First-principles data

Formula; Symmetry; Method; Result
Ca8Rh3Ag2; Cmmm; r2SCAN; "width of hyperbolic range 0.00 eV; mean interband ε2 from 800 to 2500 nm 37"
WFe4Al; F-43m; r2SCAN; "absorption of a small sphere in water (400 to 700 nm) 10 μm²/μm³; absorption of a small sphere in water (700 to 1350 nm) 3.6 μm²/μm³"
Pd2Pt8Zn; C2/m; r2SCAN; states at the Fermi level 1.16 per eV per atom
CeMgI6; P-31m; r2SCAN+rVV10; "nearest neighbours (Mg–I) 2.93 Å; nearest neighbours (Ce–I) 3.02 Å"
Li4ZnCl6; Cc; r2SCAN shifted to the HSE06 gap; "refractive index at 589 nm (at 15° from a) 1.64; refractive index at 589 nm (along b) 1.65; refractive index at 589 nm (at 32° from c) 1.66"
CoAm2(SO4)2(TeO3)2; P-1; r2SCAN+U; magnetisation 0.35 T
SrCoCl4; I41/a; HSE06; sizes of the largest moments within atomic spheres (Co) 2.63 μB
C14H10Cl2Fe2O4Si; C2/c; r2SCAN+rVV10; "electron density of states mass 5.9 m_e; effective density of conduction states at 300 K 3.6e+20 per cm³; distance to the next conduction band 0.00 eV; hole mass 25 m_e; hole density of states mass 14 m_e; effective density of valence states at 300 K 1.3e+21 per cm³"
KPbVBr6; P-31c; r2SCAN+U+rVV10; "hole mass (in the ab plane) 2.9 m_e; hole mass (along c) 44 m_e"
SrAlO(BO3); Pccn; r2SCAN; "electron mass (along c) 0.42 m_e; electron mass (along a) 0.56 m_e; electron mass (along b) 0.60 m_e"
K2TiO2S; C2/c; r2SCAN; "hole mass (along b) 0.83 m_e; hole mass (along c) 1.9 m_e"
Sc4In3Ge; Pmm2; r2SCAN; "reflectance (450 nm) 42 %; reflectance (550 nm) 46 %; reflectance (633 nm) 44 %; reflectance (650 nm) 43 %"
BaPtZn; P63/mmc; r2SCAN; "wavelength (dip in reflectance) 470 nm; reflectance (dip in reflectance) 38 %"
Y4SiSe3; Pm-3m; r2SCAN; states at the Fermi level 0.32 per eV per atom
C18H16O3; P-1; r2SCAN+rVV10 shifted to the HSE06 gap; "refractive index at 589 nm (at 38° from a) 1.61; refractive index at 589 nm (at 28° from b) 1.90; refractive index at 589 nm (nearly perpendicular to the ab plane) 1.93"
La2PdAg3; Pmm2; r2SCAN; "mean Bader basin volume (La) 23.2 Å³; mean Bader basin volume (Pd) 24.7 Å³; mean Bader basin volume (Ag) 24.8 Å³"
C10H15NO2S; P21; r2SCAN+rVV10 shifted to the HSE06 gap; "refractive index at 589 nm (at 9° from a) 1.65; refractive index at 589 nm (along b) 1.81; refractive index at 589 nm (nearly perpendicular to the ab plane) 1.84"
AgHf4N3; R-3m; HSE06; theoretical band gap with spin-orbit coupling 0.00 eV
Rb3NpO4(OH)2·H2O; P21/c; r2SCAN; magnetic moment 0.00 μB per atom
BiInS2; R3m; r2SCAN+rVV10; "electron density of states mass 0.82 m_e; effective density of conduction states at 300 K 1.9e+19 per cm³; distance to the next conduction band 1.25 eV; hole mass 0.44 m_e; hole density of states mass 0.61 m_e; effective density of valence states at 300 K 1.2e+19 per cm³"
ThGe2; Cmmm; r2SCAN; "field gradient Vzz (Th) -11.6 ×10²¹ V/m²; field gradient's asymmetry (Th) 0.23; quadrupole coupling size (Th) 874 MHz; highest NQR line (Th) 260 MHz"
alpha-Dy2S3; -; r2SCAN; distance to the next valence band 0.23 eV
SrGdCuTe2S; Cmcm; r2SCAN+rVV10 shifted to the HSE06 gap; "theoretical onset above band gap 0.59 eV; onset of direct absorption at 10 per μm 2.69 eV; direct absorption at 589 nm 3.3 per μm; efficiency of an ideal solar cell 0.5 μm thick by direct absorption 16.4 %"
YTaO2(TeO3)2; Cmce; r2SCAN; "gap slope with pressure 34.0 meV/GPa; theoretical gap slope with log volume -2.57 eV; hydrostatic bulk modulus 75.6 GPa"